Calculated properties

Q: What does r2SCAN-D4/SMD//B3LYP-D4 with 12 explicit outer waters give for the substitution step from [SnF2(OH)2(H2O)2] + HF to [SnF3(OH)(H2O)2] + H2O in water (remark: not checked against measurements, and ωB97M-V/SMD's mean absolute error on binding constants is 1.8 log units)?
A: The log10 of the equilibrium constant at 25 °C is 2.9.

Task: estimate the PBE0-D3(BJ)/SMD//B3LYP-D4 with no outer waters result for the ligand exchange [Si(C2O4)(OH)4]²⁻ + C2H2O4 → [Si(C2O4)2(OH)2]²⁻ + 2 H2O in water (ligand, in any protonation state: oxalate) (remark: not checked against measurements, and ωB97M-V/SMD's mean absolute error on binding constants is 8.1 log units).
Answer: log10 of the equilibrium constant at 25 °C 19.2

Task: estimate the ωB97M-V/SMD//B3LYP-D4 with no outer waters result for the substitution step from [Si(C2H4NO2)(OH)3] + C2H5NO2 to [Si(C2H4NO2)2(OH)2] + H2O in water (ligand, in any protonation state: glycinate) (remark: not checked against measurements, and ωB97M-V/SMD's mean absolute error on binding constants is 8.1 log units).
Answer: log10 of the equilibrium constant at 25 °C 1.5 and standard Gibbs energy of reaction at 25 °C -8.4 kJ/mol

Task: estimate the ωB97M-V/SMD//B3LYP-D4 with no outer waters result for the substitution step from [B(OH)3] + HF to [BF(OH)2] + H2O in water (remark: not checked against measurements, and ωB97M-V/SMD's mean absolute error on binding constants is 8.1 log units).
Answer: log10 of the equilibrium constant at 25 °C 2.5 and standard Gibbs energy of reaction at 25 °C -14.5 kJ/mol

Task: estimate the r2SCAN-D4/SMD//B3LYP-D4 with 12 explicit outer waters result for the aqueous equilibrium [WOF(OH)2(H2O)2] + HF ⇌ [WOF2(OH)(H2O)2] + H2O (remark: not checked against measurements, and ωB97M-V/SMD's mean absolute error on binding constants is 1.8 log units).
Answer: log10 of the equilibrium constant at 25 °C 0.1

Q: What does PBE0-D3(BJ)/SMD//B3LYP-D4 with no outer waters and a literature proton hydration energy give for [SnCl(OH)5]2- + Cl- + H+ = [SnCl2(OH)4]2- + H2O (aqueous) (remark: not checked against measurements, and ωB97M-V/SMD's mean absolute error on binding constants is 8.1 log units)?
A: The log10 of the equilibrium constant at 25 °C is 15.6.

Task: estimate the ωB97M-V/SMD//B3LYP-D4 with no outer waters result for the aqueous complexation of [Sb(OH)3] by NH3 to produce [Sb(NH3)(OH)3] (remark: not checked against measurements, and ωB97M-V/SMD's mean absolute error on binding constants is 8.1 log units).
Answer: log10 of the equilibrium constant at 25 °C -2.3 and standard Gibbs energy of reaction at 25 °C 12.8 kJ/mol

Q: What does r2SCAN-D4/SMD//B3LYP-D4 with 12 explicit outer waters give for ligand exchange between [Si(C3H2O4)(OH)3]⁻ and C3H4O4 yielding [Si(C3H2O4)2(OH)(H2O)]⁻ and H2O in aqueous solution (ligand, in any protonation state: malonate) (remark: not checked against measurements, and ωB97M-V/SMD's mean absolute error on binding constants is 1.8 log units)?
A: The log10 of the equilibrium constant at 25 °C is 1.2.

Q: What does LC-ωPBE-D3(BJ)/SMD//B3LYP-D4 with no outer waters give for the reaction of [VO2(H2O)4]⁺ with H3PO4 in water to give [VO2(H3PO4)(H2O)3]⁺ and H2O (ligand, in any protonation state: phosphate) (remark: not checked against measurements, and ωB97M-V/SMD's mean absolute error on binding constants is 8.1 log units)?
A: The log10 of the equilibrium constant at 25 °C is 1.3.

Task: estimate the r2SCAN-D4/SMD//B3LYP-D4 with no outer waters result for the substitution step from [Ti(OH)4(H2O)2] + C7H6O2 to [Ti(C7H5O2)(OH)3(H2O)2] + H2O in water (ligand, in any protonation state: benzoate) (remark: not checked against measurements, and ωB97M-V/SMD's mean absolute error on binding constants is 8.1 log units).
Answer: log10 of the equilibrium constant at 25 °C 5.6

Task: estimate the ωB97M-V/SMD//B3LYP-D4 with 12 explicit outer waters result for the substitution step from [VO(OH)3] + HF to [VOF(OH)2] + H2O in water (remark: not checked against measurements, and ωB97M-V/SMD's mean absolute error on binding constants is 1.8 log units; a species often fell apart among outer waters).
Answer: log10 of the equilibrium constant at 25 °C 2.2 and standard Gibbs energy of reaction at 25 °C -12.8 kJ/mol

Task: estimate the ωB97M-V/SMD//B3LYP-D4 with 12 explicit outer waters plus a DLPNO-CCSD(T) correction found without them result for the proton-assisted ligand exchange of aqueous [SnCl2(OH)2(H2O)2] with Cl⁻ ([SnCl2(OH)2(H2O)2] + Cl⁻ + H⁺ ⇌ [SnCl3(OH)(H2O)2] + H2O) (remark: not checked against measurements, and ωB97M-V/SMD's mean absolute error on binding constants is 1.8 log units).
Answer: log10 of the equilibrium constant at 25 °C 4.7